DFT results

r²SCAN gives an O atom (bonded to 1 In and 2 Ga at 1.83 to 2.20 Å) in amorphous InGaZnO4 (defect-free, quenched sample 3) (remark: such values missed their lab check; a learned potential made the glass) a nuclear quadrupole coupling constant C_Q of ¹⁷O of 4.84 MHz and an asymmetry ηQ of the quadrupole coupling tensor of 0.13. r²SCAN predicts that an O atom (bonded to 1 In, 1 Ga and 2 Zn at 1.91 to 2.14 Å) in amorphous phase of In-Ga-Zn-O with 2:2:1 cation stoichiometry (defect-free quenched configuration #1) (remark: such values missed their lab check; a learned potential made the glass) has a nuclear quadrupole coupling constant C_Q of ¹⁷O of 1.96 MHz and an asymmetry ηQ of the quadrupole coupling tensor of 0.79. r²SCAN predicts that an O atom (bonded to 1 Ga and 3 Zn; 2.99 Å from the defect) at interstitial H (charge -1; as a hydroxyl; nearest metals Zn at 2.4 Å, Ga at 2.5 Å, Zn at 2.5 Å, Zn at 2.5 Å and Ga at 3.0 Å) in amorphous Ga-Zn oxide (Ga:Zn = 1:2) (remark: such values missed their lab check; a learned potential made the glass; metals trap two of the electrons, and in HSE06 such forms are almost never as stable as charge +1) has a nuclear quadrupole coupling constant C_Q of ¹⁷O of -3.34 MHz and an asymmetry ηQ of the quadrupole coupling tensor of 0.78. HSE06 on r2SCAN geometries predicts that an O atom (bonded to 3 Ga; 3.79 Å from the defect) at an O vacancy holding one H (charge +1; as H on metal; the missing O was bonded to 3 Ga; nearest metals Ga at 1.8 Å, Ga at 2.0 Å, Ga at 2.0 Å, Zn at 3.2 Å and Ga at 3.4 Å) in a-Ga-Zn-O (cation ratio Ga:Zn = 5:1) (remark: such values missed their lab check; a learned potential made the glass; includes a lasting rearrangement of the glass) has a nuclear quadrupole coupling constant C_Q of ¹⁷O of 6.53 MHz. HSE06 on r2SCAN geometries gives an O atom (bonded to 1 Ga and 3 Zn at 1.85 to 2.11 Å) in amorphous In-Ga-Zn oxide (In:Ga:Zn = 1:3:6) (defect-free, quenched sample 3) (remark: such values missed their lab check; a learned potential made the glass; the sign means little, as η is near 1) a nuclear quadrupole coupling constant C_Q of ¹⁷O of -3.46 MHz. HSE06 on r2SCAN geometries predicts that an O atom (bonded to 1 In, 1 Ga and 2 Zn at 1.86 to 2.25 Å) in amorphous phase of In-Ga-Zn-O with 1:3:2 cation stoichiometry (defect-free quenched configuration #1) (remark: such values missed their lab check; a learned potential made the glass) has a nuclear quadrupole coupling constant C_Q of ¹⁷O of 2.76 MHz. r²SCAN predicts that an O atom (bonded to 1 In and 2 Ga at 1.90 to 2.10 Å) in amorphous phase of In-Ga-Zn-O with 2:3:1 cation stoichiometry (defect-free quenched configuration #2) (remark: such values missed their lab check; a learned potential made the glass) has a nuclear quadrupole coupling constant C_Q of ¹⁷O of 3.81 MHz and an asymmetry ηQ of the quadrupole coupling tensor of 0.59. HSE06 on r2SCAN geometries predicts that an O atom (bonded to 2 Ga and 2 Zn; 2.99 Å from the defect) at interstitial H (charge -1; as a hydroxyl; nearest metals Ga at 2.5 Å, Ga at 2.6 Å, Ga at 2.9 Å, Ga at 3.0 Å and Zn at 3.2 Å) in amorphous In-Ga-Zn oxide (In:Ga:Zn = 1:2:1) (remark: such values missed their lab check; a learned potential made the glass; metals trap two of the electrons, and in HSE06 such forms are almost never as stable as charge +1) has a nuclear quadrupole coupling constant C_Q of ¹⁷O of 3.20 MHz. r²SCAN gives an O atom (bonded to 3 In and 1 Ga; 3.23 Å from the defect) at an O vacancy holding one H (charge +1; as H on metal; the missing O was bonded to 2 In and 2 Zn; nearest metals Zn at 2.0 Å, In at 2.2 Å, Zn at 2.2 Å, In at 2.3 Å and Ga at 3.7 Å) in amorphous phase of In-Ga-Zn-O with 5:1:6 cation stoichiometry (remark: such values missed their lab check; a learned potential made the glass) a nuclear quadrupole coupling constant C_Q of ¹⁷O of 2.82 MHz and an asymmetry ηQ of the quadrupole coupling tensor of 0.22. HSE06 on r2SCAN geometries predicts that an O atom (bonded to 2 In and 2 Zn; 3.87 Å from the defect) at an O vacancy holding one H (charge +1; as H on metal; the missing O was bonded to 3 In and 1 Zn; nearest metals Zn at 1.9 Å, In at 2.2 Å, In at 2.3 Å, In at 2.7 Å and Zn at 3.6 Å) in amorphous In-Ga-Zn oxide (In:Ga:Zn = 1:1:2) (remark: such values missed their lab check; a learned potential made the glass; includes a lasting rearrangement of the glass) has a nuclear quadrupole coupling constant C_Q of ¹⁷O of 2.10 MHz. r²SCAN gives an O atom (bonded to 1 In and 3 Zn at 1.91 to 2.17 Å) in amorphous phase of In-Ga-Zn-O with 1:1:4 cation stoichiometry (defect-free quenched configuration #2) (remark: such values missed their lab check; a learned potential made the glass) a nuclear quadrupole coupling constant C_Q of ¹⁷O of -1.35 MHz and an asymmetry ηQ of the quadrupole coupling tensor of 0.78. r²SCAN predicts that an O atom (neighbours Ga at 1.88 Å (which has 4 O), In at 2.10 Å (4 O), In at 2.12 Å (5 O); 2.56 Å from the defect) at an O vacancy (charge +2; the missing O was bonded to 3 In; nearest metals In at 2.6 Å, In at 2.6 Å, In at 2.7 Å, In at 3.1 Å and In at 3.5 Å) in amorphous In-Ga-Zn oxide (In:Ga:Zn = 3:1:1) (remark: such values missed their lab check; a learned potential made the glass) has a nuclear quadrupole coupling constant C_Q of ¹⁷O of 5.57 MHz and an asymmetry ηQ of the quadrupole coupling tensor of 0.28. LAK on r2SCAN geometries predicts that an O atom (bonded to 2 In and 2 Zn at 1.95 to 2.20 Å) in amorphous phase of In-Ga-Zn-O with 3:1:2 cation stoichiometry (defect-free quenched configuration #3) (remark: such values missed their lab check; a learned potential made the glass) has a nuclear quadrupole coupling constant C_Q of ¹⁷O of -1.12 MHz. HSE06 on r2SCAN geometries gives an O atom (bonded to 4 In; 3.83 Å from the defect) at an O vacancy holding two H (charge +2; as one H on metal and a hydroxyl; the missing O was bonded to 4 In; nearest metals In at 2.1 Å, In at 2.5 Å, In at 2.8 Å, In at 2.9 Å and In at 3.5 Å) in amorphous In2O3 (remark: such values missed their lab check; a learned potential made the glass) a nuclear quadrupole coupling constant C_Q of ¹⁷O of -1.85 MHz. LAK on r2SCAN geometries predicts that an O atom (bonded to 2 In and 2 Zn; to 2 In and 1 Zn without the defect; 3.62 Å from the defect) at an O vacancy holding one H (charge -1; as H on metal; the missing O was bonded to 1 In and 2 Ga; nearest metals Zn at 1.7 Å, In at 1.8 Å, In at 2.3 Å, In at 2.4 Å and Ga at 3.5 Å) in amorphous phase of In-Ga-Zn-O with 4:1:1 cation stoichiometry (remark: such values missed their lab check; a learned potential made the glass; metals trap two of the electrons, and in HSE06 such forms are almost never as stable as charge +1) has a nuclear quadrupole coupling constant C_Q of ¹⁷O of 3.68 MHz. r²SCAN gives an O atom (bonded to 3 In and 1 Ga; 2.02 Å from the defect) at interstitial H (charge -1; as a hydroxyl; nearest metals Ga at 2.3 Å, In at 2.6 Å, Ga at 2.7 Å, In at 3.0 Å and Ga at 3.5 Å) in a-In-Ga-O (cation ratio In:Ga = 2:1) (remark: such values missed their lab check; a learned potential made the glass; it may ionize in a larger cell; metals trap two of the electrons, and in HSE06 such forms are almost never as stable as charge +1; includes a lasting rearrangement of the glass) a nuclear quadrupole coupling constant C_Q of ¹⁷O of -4.12 MHz and an asymmetry ηQ of the quadrupole coupling tensor of 0.35.